Calculated properties

DD-RSH-CAM gives the Ni interstitial in cassiterite (SnO<sub>2</sub>) (remark: this charge state isn't settled) a nearest-neighbour Ni–O distance, charge state +3 of 1.77 angstrom and a nearest-neighbour Ni–O distance, charge state +2 of 1.90 angstrom.
RPBE//rev-vdW-DF2 predicts that the reaction SiH3I* → SiH2I* + H* on Si-terminated PtSi(011) (axes b < a < c) has an energy of the activated complex relative to the reactant in the gas phase of 0.49 eV.
PBE0-D3(BJ) gives the gas-phase reaction Mg(acac)2(py) → Mg(acac)2 + pyridine (acac: acetylacetonato, py: pyridine) (remark: not checked against measurements) a bond-breaking enthalpy at 298 K of 60.3 kJ mol⁻¹ and an entropy of reaction, ΔS<sub>rxn</sub> (T = 298 K, P = 1 bar) of 158 J/(mol K).
ωB97M-V//ωB97X-D3(BJ) gives the gas-phase dissociation HfCl2(OEt)⁺ → HfCl(OEt) + Cl⁺ (remark: not checked against measurements; the spin-orbit correction may lower a closed shell slightly too much) a dissociation energy at 0 K of 10.98 eV.
CCSD(T)//ωB97X-D3(BJ) predicts that gaseous HCS (name: thioformyl radical) (remark: not checked against measurements) has a VIE of 8.23 eV, an adiabatic electron affinity of 0.88 eV and an E(neutral) − E(anion) at the anion's equilibrium geometry of 1.25 eV.
r2SCAN gives Ti segregated at the Σ7 (21-30)[0001] symmetric tilt grain boundary in hcp Ru (substituting on the most open Ru site, one solute atom per 0.61 nm²) (remark: this method missed its lab check) an E<sub>seg</sub> vs. substitutional solute in bulk Ru (E<sub>seg</sub> < 0: segregation favored) of -0.97 eV.
scalar-relativistic LDA gives an isolated system of one neutral argon atom and one neutral tantalum atom (lowest electronic state found, head-on collision, by centre-of-mass energy) (remark: not checked against measurements) a r<sub>min</sub> at 300 eV of 0.830 angstrom, a r<sub>min</sub> at 1000 eV of 0.594 angstrom and a r<sub>min</sub> at 3000 eV of 0.4216 angstrom.
PBEsol gives Zn/Hf co-substituted wurtzite Al<sub>0.67</sub>Sc<sub>0.33</sub>N with cation-site fractions of 2.08% Zn and 2.08% Hf (stress-free, one quasi-random Al30Sc16HfZnN48 cell, single domain) (remark: not checked against measurements) an e33 of 2.81 C/m2, an e31 of -0.77 C/m2, an e15 of -0.24 C/m2 and an effective e<sub>31</sub> of a clamped film of -2.87 C/m2.
r2SCAN gives an O atom (bonded to 3 In and 1 Zn at 2.04 to 2.41 Å) in amorphous In-Ga-Zn oxide (In:Ga:Zn = 10:1:1) (defect-free, quenched sample 3) (remark: such values missed their lab check; a learned potential made the glass) a NQCC C_Q for ¹⁷O of -1.36 MHz and a quadrupolar asymmetry parameter η<sub>Q</sub> of 0.74.
rev-vdW-DF2 predicts that inward migration of atomic carbon at the (110) surface of molybdenum (1.8 C atoms/nm², from its most stable site up to 2.15 Å deep to that 2.15 to 4.3 Å deep) has a zero-point-exclusive overall barrier height of 2.09 eV, a ZPE correction to the activation energy of -0.03 eV and a pre-exponential factor at 300 °C of 8.1e+12 s⁻¹.
LAK on r2SCAN geometries predicts that a Ga atom (bonded to 4 O; to 5 O without the defect; 3.66 Å from the defect) at an O vacancy holding one H (charge +1; as H on metal; the missing O was bonded to 2 Ga and 1 Zn; nearest metals Ga at 1.8 Å, Zn at 2.0 Å, Ga at 2.8 Å, Zn at 3.2 Å and In at 3.3 Å) in amorphous InGaZnO4 (remark: such values missed their lab check; a learned potential made the glass) has a C_Q (e²qQ/h) of ⁷¹Ga of 22.6 MHz.
scalar-relativistic CCSD(T) gives an isolated system of one neutral helium atom and one neutral hafnium atom (lowest electronic state found, spin-unrestricted) (remark: unlike r2SCAN's) a net number of unpaired electrons at 0.1 Å of 4, a net number of unpaired electrons at 0.125 Å of 4, a net number of unpaired electrons at 0.15 Å of 4, a net number of unpaired electrons at 0.2 Å of 4 and a net number of unpaired electrons at 0.4 Å of 2.